{"compound": "ordered K₁.₅Rb₁.₅H₂Cl", "space_group": "#5", "method": "PBEsol+D3(BJ)", "conduction-band effective mass [m_0]": 0.62}
{"compound": "CuAuLi8", "space_group": "I41/a", "system": "-0.5% biaxial strain in the (001) plane", "method": "HSE12s", "calculated bandgap [eV]": 0.00}